Computed values

We ran DFT-PBEsol on K2BaSrI6 (R3) and found that its mean electronic relative permittivity is 3.183, its long-wavelength refractive index (mean over directions) is 1.784 and its birefringence (extraordinary less ordinary index) is -0.001.
We ran HLE16 on Cd6HfO8 (Fm-3m) and found that its mean electronic relative permittivity is 4.099, its long-wavelength refractive index (mean over directions) is 2.025 and its birefringence (extraordinary less ordinary index) is 0.000.
When In2AlGaP3As (Cm) (under biaxial strain of +1% in the (010) plane) is calculated with DFT-r2SCAN (remark: doubtful), the mean electronic relative permittivity is 9.503 and the long-wavelength refractive index (mean over directions) is 3.083.
We ran DFT-r2SCAN on BaSr3Mg2As4 (Cm) and found that its mean electronic relative permittivity is 7.611 and its long-wavelength refractive index (mean over directions) is 2.759.
When ScYAl2N4 (P2/m) is calculated with DFT-PBEsol (remark: doubtful), the mean electronic relative permittivity is 8.248, the mean lattice thermal conductivity at 300 K is 9.799 W/(m K), the mean lattice thermal conductivity at 300 K with a single isotope of each element is 9.800 W/(m K) and the long-wavelength refractive index (mean over directions) is 2.872.
When Cu3TaS3Te (R3m) is calculated with r2SCAN+D3(BJ), the mean electronic relative permittivity is 6.527 and the long-wavelength refractive index (mean over directions) is 2.555.
We ran SG4 on Al2S2BrI (Pmm2) and found that its mean electronic relative permittivity is 5.039 and its long-wavelength refractive index (mean over directions) is 2.245.
We ran DFT-PBEsol on Mg2ZrO4 (Pbam) and found that its mean electronic relative permittivity is 3.863 and its long-wavelength refractive index (mean over directions) is 1.966.
When K2NaLiSe2 (P-4m2) is calculated with AK13, the mean electronic relative permittivity is 3.033, the long-wavelength refractive index (mean over directions) is 1.742 and the birefringence (extraordinary less ordinary index) is -0.021.
When InAl4P3As2 (R3m) is calculated with r2SCAN+D3(BJ), the mean electronic relative permittivity is 8.086, the long-wavelength refractive index (mean over directions) is 2.844 and the birefringence (extraordinary less ordinary index) is 0.021.
We ran DFT-PBEsol on Ga5AlN6 (Cmmm) (under biaxial strain of +1% in the (001) plane) (remark: doubtful) and found that its mean electronic relative permittivity is 7.739 and its long-wavelength refractive index (mean over directions) is 2.782.
When La3LuN2Se2F2 (Cm) is calculated with DFT-PBEsol, the mean electronic relative permittivity is 6.194 and the long-wavelength refractive index (mean over directions) is 2.489.
When Sc2InAlN4 (Cmmm) is calculated with DFT (LDA) (remark: doubtful), the mean electronic relative permittivity is 10.42 and the long-wavelength refractive index (mean over directions) is 3.228.
We ran r2SCAN+D3(BJ)-ATM on LaLuNb2S8 (I-4) (remark: doubtful) and found that its mean electronic relative permittivity is 8.306 and its long-wavelength refractive index (mean over directions) is 2.882.
We ran DFT-r2SCAN on CsNaLiLaI6 (R3) and found that its mean electronic relative permittivity is 3.376, its long-wavelength refractive index (mean over directions) is 1.837 and its birefringence (extraordinary less ordinary index) is -0.025.
We ran DFT-PBEsol on NaYBi2O6 (R3) (cell parameters taken from NaScBi2O6) (remark: doubtful) and found that its mean electronic relative permittivity is 6.869 and its long-wavelength refractive index (mean over directions) is 2.621.
We ran BLYP on CaPbHf2O6 (Imm2) and found that its mean electronic relative permittivity is 5.152 and its long-wavelength refractive index (mean over directions) is 2.270.
When KGaGeSeS3 (P1) is calculated with DFT-r2SCAN, the mean electronic relative permittivity is 4.692 and the long-wavelength refractive index (mean over directions) is 2.166.
When HgAlGaSe2 (C2/m) is calculated with DFT-r2SCAN, the mean electronic relative permittivity is 6.359 and the long-wavelength refractive index (mean over directions) is 2.522.
We ran BLYP on CsAgCdTe2 (I-4m2) (remark: doubtful) and found that its mean electronic relative permittivity is 7.000 and its long-wavelength refractive index (mean over directions) is 2.646.
We ran EV93 on Ba4SbBr5 (Immm) and found that its mean electronic relative permittivity is 3.926 and its long-wavelength refractive index (mean over directions) is 1.981.
We ran DFT-PBEsol on K2SnCl2I4 (C2/m) (remark: doubtful) and found that its mean electronic relative permittivity is 4.253 and its long-wavelength refractive index (mean over directions) is 2.062.
When In3SiCN3 (Pm) is calculated with DFT-PBEsol (remark: doubtful), the mean electronic relative permittivity is 7.951 and the long-wavelength refractive index (mean over directions) is 2.820.
We ran DFT-PBEsol on InGaSTe (Pm) (under biaxial strain of +1% in the (001) plane) (remark: doubtful) and found that its mean electronic relative permittivity is 13.84 and its long-wavelength refractive index (mean over directions) is 3.720.
We ran r2SCAN+D3(BJ) on Ba4SbAs3O14 (C2/m) and found that its mean electronic relative permittivity is 4.393 and its long-wavelength refractive index (mean over directions) is 2.096.
We ran DFT-PBEsol on Ba2Ga4Se3STe4 (Pm) (remark: doubtful) and found that its mean electronic relative permittivity is 7.559 and its long-wavelength refractive index (mean over directions) is 2.749.
We ran DFT-r2SCAN on BaCaO4 (C2/m) and found that its mean electronic relative permittivity is 3.352 and its long-wavelength refractive index (mean over directions) is 1.831.
We ran DFT-PBEsol on LiLa2AuO2Se2 (P-4m2) (under biaxial strain of +2.4% in the (001) plane) (remark: doubtful) and found that its mean electronic relative permittivity is 7.990 and its long-wavelength refractive index (mean over directions) is 2.827.
We ran DFT-r2SCAN on FrTl2NbSeS3 (Cm) and found that its mean electronic relative permittivity is 5.224 and its long-wavelength refractive index (mean over directions) is 2.286.
We ran DFT-PBEsol on CdZn3S3Se (R3m) (remark: doubtful) and found that its mean electronic relative permittivity is 6.542 and its long-wavelength refractive index (mean over directions) is 2.558.
When RbTlHfF6 (P312) is calculated with DFT-PBEsol, the mean electronic relative permittivity is 2.202, the long-wavelength refractive index (mean over directions) is 1.484, the birefringence (extraordinary less ordinary index) is -0.096 and the lowest optical phonon at the zone centre (negative if imaginary) is -27.11 cm⁻¹.
When Ca2H3Br (P-3m1) is calculated with DFT-r2SCAN, the mean electronic relative permittivity is 4.376, the long-wavelength refractive index (mean over directions) is 2.092 and the birefringence (extraordinary less ordinary index) is -0.126.